Computed values

βII-lithium zinc orthosilicate / PBE / density ρ: 3.40 g/cm3 / energy above the convex hull of competing phases: -31 meV atom⁻¹ / cohesion energy: 4.96 eV/atom
tin(IV) sulfide (SnS2) (I-42d, No. 122), no spin / PBE / density ρ: 3.27 g/cm3 / cohesion energy: 3.41 eV/atom; vs experiment: SnS2 (P-3m1): density 4.6 g/cm³, cohesive energy 3.49 eV per atom (heats of formation)
CsCuO2 (Cmcm) / r²SCAN / density ρ: 4.33 g/cm3 / energy above the convex hull of competing phases: -82 meV atom⁻¹ / cohesion energy: 3.71 eV/atom
ZnCo4Fe2As (P4/mmm, No. 123) / r²SCAN / density ρ: 8.84 g/cm3 / energy above the convex hull of competing phases: 49 meV atom⁻¹ / cohesion energy: 4.20 eV/atom / Fermi-level density of states: 0.23 per eV per atom
Cs2Hg3Te4 (P42/mbc) / r2SCAN+rVV10 / density ρ: 6.41 g/cm3 / energy above the convex hull of competing phases: 39 meV atom⁻¹ / cohesion energy: 2.11 eV/atom
AuCuTe4 (P2/c, No. 13) / r²SCAN / density ρ: 7.72 g/cm3 / energy above the convex hull of competing phases: -10 meV atom⁻¹ / cohesion energy: 2.81 eV/atom / Fermi-level density of states: 0.05 per eV per atom; vs experiment: AuCuTe4 (kostovite, Pma2): density 7.94 g/cm³ (calculated from cell)
ScLaSb2 (R-3m, No. 166) / r²SCAN / density ρ: 5.89 g/cm3 / energy above the convex hull of competing phases: 31 meV atom⁻¹ / cohesion energy: 4.56 eV/atom / Fermi-level density of states: 0.127 per eV per atom
Fe3Zn2Li4S7 (C2, No. 5) / r²SCAN / density ρ: 3.15 g/cm3 / cohesion energy: 3.66 eV/atom
antifluorite disodium oxide / PBE / density ρ: 2.36 g/cm3 / energy above the convex hull of competing phases: -331 meV atom⁻¹ / cohesion energy: 2.96 eV/atom; vs experiment: density 2.395 g/cm³, cohesive energy 881 kJ/mol (atomization energy of the solid, per formula unit)
Sr(N3)2 (I4/mcm) / r²SCAN / density ρ: 2.69 g/cm3 / energy above the convex hull of competing phases: 96 meV atom⁻¹ / cohesion energy: 4.54 eV/atom; vs experiment: Sr(N3)2 (Fddd): density 2.73 g/cm³
Li4PbS3 (R-3m) / r²SCAN / density ρ: 3.73 g/cm3 / energy above the convex hull of competing phases: 19 meV atom⁻¹ / cohesion energy: 3.52 eV/atom
TiCsCl4 (Cmcm, No. 63) / r2SCAN+U+rVV10 / density ρ: 2.90 g/cm3 / energy above the convex hull of competing phases: 83 meV atom⁻¹
Al6Cu3Ce (Amm2, No. 38) / PBE / density ρ: 4.78 g/cm3 / energy above the convex hull of competing phases: 88 meV atom⁻¹ / cohesion energy: 3.80 eV/atom / Fermi-level density of states: 0.79 per eV per atom
V2ErB6 (P6/mmm, No. 191) / PBE / density ρ: 6.89 g/cm3 / energy above the convex hull of competing phases: 20 meV atom⁻¹ / Fermi-level density of states: 0.28 per eV per atom
RuCrCl6 (P-31m, No. 162) / r2SCAN+U / density ρ: 2.97 g/cm3 / energy above the convex hull of competing phases: 39 meV atom⁻¹
BiSrNa (P-62m, No. 189) / PBE / density ρ: 5.17 g/cm3 / energy above the convex hull of competing phases: -73 meV atom⁻¹ / cohesion energy: 2.49 eV/atom
InVO3 (R3c) / r2SCAN+U / density ρ: 6.26 g/cm3 / energy above the convex hull of competing phases: 46 meV atom⁻¹
BeIn2Te4 (I-4) / r²SCAN / density ρ: 5.49 g/cm3 / energy above the convex hull of competing phases: -6 meV atom⁻¹ / cohesion energy: 2.98 eV/atom
V4ZrN5 (R-3m, No. 166) / PBE / density ρ: 6.43 g/cm3 / energy above the convex hull of competing phases: 214 meV atom⁻¹ / cohesion energy: 6.47 eV/atom / Fermi-level density of states: 0.69 per eV per atom
antifluorite dilithium telluride / r²SCAN / density ρ: 3.40 g/cm3 / energy above the convex hull of competing phases: -254 meV atom⁻¹ / cohesion energy: 3.00 eV/atom; vs experiment: density 3.39 g/cm³ (fluorite, X-ray), cohesive energy 2.97 eV per atom (heats of formation)
Al2Pb2Sb2Te3 (R-3m, No. 166) / r2SCAN+rVV10 / density ρ: 6.07 g/cm3 / energy above the convex hull of competing phases: 72 meV atom⁻¹ / cohesion energy: 3.29 eV/atom
Ni2TlSbTe2 (P6_3/mmc, No. 194) / r²SCAN / density ρ: 8.31 g/cm3 / energy above the convex hull of competing phases: 17 meV atom⁻¹ / cohesion energy: 3.34 eV/atom / Fermi-level density of states: 0.47 per eV per atom
SbSiI7 (P-3) / r2SCAN+rVV10 / density ρ: 4.46 g/cm3 / energy above the convex hull of competing phases: 22 meV atom⁻¹ / cohesion energy: 2.34 eV/atom
TlNaK2P2 (Ibam, No. 72) / r2SCAN+rVV10 / density ρ: 3.70 g/cm3 / energy above the convex hull of competing phases: 29 meV atom⁻¹ / cohesion energy: 2.49 eV/atom
LiSbB2O6 (P-31c, No. 163) / r²SCAN / density ρ: 4.19 g/cm3 / energy above the convex hull of competing phases: 16 meV atom⁻¹ / cohesion energy: 5.55 eV/atom
Cs2VO2(AsO4) (P21/m) / r²SCAN / density ρ: 4.17 g/cm3 / energy above the convex hull of competing phases: -11 meV atom⁻¹ / cohesion energy: 4.71 eV/atom
double perovskite MoScSr2O6 / r²SCAN / density ρ: 5.33 g/cm3 / energy above the convex hull of competing phases: -19 meV atom⁻¹ / cohesion energy: 6.13 eV/atom / Fermi-level density of states: 0.29 per eV per atom
PdSe2Cl6 (C2/c) / r2SCAN+rVV10 / density ρ: 3.35 g/cm3 / energy above the convex hull of competing phases: 9 meV atom⁻¹ / cohesion energy: 2.50 eV/atom
OsFeSi2 (P4/mmm, No. 123) / r²SCAN / density ρ: 10.86 g/cm3 / energy above the convex hull of competing phases: 122 meV atom⁻¹ / cohesion energy: 5.78 eV/atom / Fermi-level density of states: 0.18 per eV per atom
β-caesium chromium triiodide (Pbcn, No. 60) / PBE / density ρ: 4.45 g/cm3 / energy above the convex hull of competing phases: 58 meV atom⁻¹ / cohesion energy: 2.57 eV/atom
L12-ordered PtFe3 / PBE / density ρ: 11.54 g/cm3 / energy above the convex hull of competing phases: 48 meV atom⁻¹ / cohesion energy: 5.14 eV/atom / Fermi-level density of states: 1.11 per eV per atom
Na4Zn3Ge2P3 (P3m1) / r2SCAN+rVV10 / density ρ: 3.52 g/cm3 / energy above the convex hull of competing phases: 38 meV atom⁻¹ / cohesion energy: 2.76 eV/atom / Fermi-level density of states: 0.06 per eV per atom